Calculations on an O atom (bonded to 2 In and 1 Ga; to 2 In, 1 Ga and 1 Zn without the defect; 2.51 Å from the defect) at an O vacancy (charge +2; the missing O was bonded to 1 In and 3 Ga; nearest metals Ga at 2.1 Å, Ga at 2.2 Å, Ga at 2.3 Å, In at 2.5 Å and Ga at 3.1 Å) in non-crystalline In–Ga–Zn oxide with [In]:[Ga]:[Zn] = 1:4:1 with r²SCAN (remark: such values missed their lab check; a learned potential made the glass; includes a lasting rearrangement of the glass) yield a ¹⁷O quadrupolar coupling constant C_Q of 6.47 MHz and an EFG asymmetry parameter η of 0.66.
Calculations on an O atom (bonded to 2 Ga and 1 Zn; 3.77 Å from the defect) at interstitial H (charge +1; as a hydroxyl; nearest metals Ga at 2.4 Å, Ga at 2.5 Å, Ga at 2.5 Å, Zn at 3.0 Å and Ga at 3.1 Å) in amorphous Ga-Zn mixed oxide with a molar Ga-to-Zn ratio of 5:1 with HSE06 on r2SCAN geometries (remark: such values missed their lab check; a learned potential made the glass) yield a ¹⁷O quadrupolar coupling constant C_Q of 6.44 MHz.
With LAK on r2SCAN geometries, we obtain for an O atom (bonded to 1 In, 1 Ga and 1 Zn; 3.50 Å from the defect) at an O vacancy (charge 0; the missing O was bonded to 1 In, 2 Ga and 1 Zn; nearest metals In at 1.6 Å, Ga at 1.6 Å, Ga at 2.7 Å, Zn at 3.1 Å and Ga at 3.2 Å) in non-crystalline In–Ga–Zn oxide with [In]:[Ga]:[Zn] = 3:2:1 (remark: such values missed their lab check; a learned potential made the glass; the structure isn't a minimum in HSE06; the sign means little, as η is near 1) a ¹⁷O quadrupolar coupling constant C_Q of -4.06 MHz.
With r²SCAN, we obtain for an O atom (neighbours Ga at 1.85 Å (which has 4 O), Ga at 1.90 Å (3 O), In at 2.16 Å (5 O); 2.93 Å from the defect) at an O vacancy (charge 0; the missing O was bonded to 1 In, 1 Ga and 1 Zn; nearest metals Ga at 1.6 Å, Zn at 1.6 Å, In at 1.9 Å, Ga at 3.5 Å and Ga at 3.6 Å) in amorphous InGaZnO4 cooled from the melt at 3 K/ps (remark: such values missed their lab check; a learned potential made the glass) a ¹⁷O quadrupolar coupling constant C_Q of 5.65 MHz and an EFG asymmetry parameter η of 0.55.
Calculations on an O atom (bonded to 3 In; to 4 In without the defect; 3.12 Å from the defect) at interstitial H (charge -1; as a hydroxyl; nearest metals Ga at 2.5 Å, In at 2.7 Å, Ga at 3.1 Å, In at 3.2 Å and Ga at 3.2 Å) in amorphous In-Ga mixed oxide with a molar In-to-Ga ratio of 1:2 with r²SCAN (remark: such values missed their lab check; a learned potential made the glass; the structure isn't a minimum in HSE06; metals trap two of the electrons, and in HSE06 such forms are almost never as stable as charge +1; includes a lasting rearrangement of the glass) yield a ¹⁷O quadrupolar coupling constant C_Q of 5.25 MHz and an EFG asymmetry parameter η of 0.18.
With LAK on r2SCAN geometries, we obtain for an O atom (bonded to 1 In and 2 Zn at 1.92 to 2.05 Å) in amorphous In-Ga-Zn oxide (In:Ga:Zn = 2:1:2) (defect-free, quenched sample 7) (remark: such values missed their lab check; a learned potential made the glass) a ¹⁷O quadrupolar coupling constant C_Q of 4.80 MHz.
With LAK on r2SCAN geometries, we obtain for an O atom (bonded to 3 Ga; 2.69 Å from the defect) at an O vacancy (charge 0; the missing O was bonded to 3 Ga; nearest metals Ga at 1.5 Å, Ga at 1.6 Å, Ga at 2.1 Å, Ga at 3.2 Å and Ga at 3.4 Å) in Ga2O3 in the amorphous phase (remark: such values missed their lab check; a learned potential made the glass) a ¹⁷O quadrupolar coupling constant C_Q of 4.34 MHz.
With LAK on r2SCAN geometries, we obtain for an O atom (bonded to 2 Ga and 2 Zn; to 2 Ga and 1 Zn without the defect; 2.77 Å from the defect) at an O vacancy holding one H (charge -1; as H on metal; the missing O was bonded to 2 Ga and 1 Zn; nearest metals Ga at 1.7 Å, Zn at 2.0 Å, Ga at 2.5 Å, Zn at 3.0 Å and Ga at 3.1 Å) in amorphous Ga-Zn mixed oxide with a molar Ga-to-Zn ratio of 2:1 (remark: such values missed their lab check; a learned potential made the glass; metals trap two of the electrons) a ¹⁷O quadrupolar coupling constant C_Q of 3.43 MHz.
With HSE06 on r2SCAN geometries, we obtain for an O atom (bonded to 1 In and 2 Ga; 2.77 Å from the defect) at an O vacancy holding two H (charge 0; as two H on metals; the missing O was bonded to 2 Ga and 1 Zn; nearest metals Ga at 1.6 Å, Ga at 2.1 Å, Zn at 2.1 Å, Ga at 3.2 Å and In at 3.5 Å) in non-crystalline In–Ga–Zn oxide with [In]:[Ga]:[Zn] = 10:1:1 (remark: such values missed their lab check; a learned potential made the glass; includes a lasting rearrangement of the glass) a ¹⁷O quadrupolar coupling constant C_Q of 6.57 MHz.
Calculations on an O atom (bonded to 4 In; 3.28 Å from the defect) at an O vacancy (charge +2; the missing O was bonded to 3 In; nearest metals In at 2.3 Å, In at 2.3 Å, In at 2.6 Å, In at 3.0 Å and In at 3.5 Å) in In2O3 in the amorphous phase with r²SCAN (remark: such values missed their lab check; a learned potential made the glass; includes a lasting rearrangement of the glass) yield a ¹⁷O quadrupolar coupling constant C_Q of 2.21 MHz and an EFG asymmetry parameter η of 0.42.
Calculations on an O atom (of a hydroxyl; neighbours Zn at 2.00 Å (which has 4 O), Zn at 2.04 Å (4 O), In at 2.46 Å (6 O); H at 0.995 Å; 1.0 Å from the defect) at interstitial H (charge +1; as a hydroxyl; nearest metals Zn at 2.5 Å, Zn at 2.5 Å, Zn at 2.6 Å, In at 2.7 Å and In at 3.2 Å) in non-crystalline In–Ga–Zn oxide with [In]:[Ga]:[Zn] = 2:1:3 with LAK on r2SCAN geometries (remark: such values missed their lab check; a learned potential made the glass; includes a lasting rearrangement of the glass) yield a ¹⁷O quadrupolar coupling constant C_Q of -4.63 MHz and an EFG asymmetry parameter η of 0.15.
Calculations on an O atom (bonded to 2 In and 2 Zn; 3.03 Å from the defect) at interstitial H (charge -1; as a hydroxyl; nearest metals Zn at 2.4 Å, Zn at 2.7 Å, Zn at 2.7 Å, In at 2.8 Å and In at 2.9 Å) in amorphous In-Zn mixed oxide with a molar In-to-Zn ratio of 2:1 with HSE06 on r2SCAN geometries (remark: such values missed their lab check; a learned potential made the glass; it may ionize in a larger cell; metals trap two of the electrons, and in HSE06 such forms are almost never as stable as charge +1; includes a lasting rearrangement of the glass) yield a ¹⁷O quadrupolar coupling constant C_Q of -3.29 MHz.
Calculations on an O atom (bonded to 1 In, 2 Ga and 1 Zn at 1.94 to 2.30 Å) in non-crystalline In–Ga–Zn oxide with [In]:[Ga]:[Zn] = 2:3:1 (melt-quench model no. 6, without defects) with LAK on r2SCAN geometries (remark: such values missed their lab check; a learned potential made the glass) yield a ¹⁷O quadrupolar coupling constant C_Q of 2.51 MHz.
Calculations on an O atom (bonded to 1 Ga and 3 Zn; to 3 Zn without the defect; 2.62 Å from the defect) at interstitial H (charge -1; as a hydroxyl; nearest metals Zn at 2.5 Å, Ga at 2.5 Å, Zn at 2.5 Å, Ga at 2.7 Å and Zn at 3.0 Å) in non-crystalline In–Ga–Zn oxide with [In]:[Ga]:[Zn] = 1:3:6 with HSE06 on r2SCAN geometries (remark: such values missed their lab check; a learned potential made the glass; metals trap two of the electrons, and in HSE06 such forms are almost never as stable as charge +1; includes a lasting rearrangement of the glass; the sign means little, as η is near 1) yield a ¹⁷O quadrupolar coupling constant C_Q of -2.76 MHz.
Calculations on an O atom (bonded to 1 In and 3 Zn; 2.89 Å from the defect) at an O vacancy with one H 2.3 Å away (charge -1; as H on metal; the missing O was bonded to 1 In and 3 Zn; the metals nearest to the vacant site are In at 1.9 Å, Zn at 2.0 Å, Zn at 2.2 Å, Zn at 2.2 Å and In at 3.0 Å) in amorphous In-Zn mixed oxide with a molar In-to-Zn ratio of 1:1 with LAK on r2SCAN geometries (remark: such values missed their lab check; a learned potential made the glass; it may ionize in a larger cell; metals trap two of the electrons, and in HSE06 such forms are almost never as stable as charge +1) yield a ¹⁷O quadrupolar coupling constant C_Q of 3.32 MHz.
With HSE06 on r2SCAN geometries, we obtain for an O atom (neighbours Ga at 1.85 Å (which has 4 O), In at 2.14 Å (5 O), In at 2.18 Å (5 O); 2.61 Å from the defect) at an O vacancy (charge 0; the missing O was bonded to 3 In and 1 Ga; nearest metals In at 1.5 Å, In at 2.4 Å, Ga at 2.5 Å, In at 2.6 Å and In at 2.8 Å) in amorphous In-Ga oxide (In:Ga = 3:1) (remark: such values missed their lab check; a learned potential made the glass; it may ionize in a larger cell; includes a lasting rearrangement of the glass) a ¹⁷O quadrupolar coupling constant C_Q of 5.17 MHz and an EFG asymmetry parameter η of 0.36.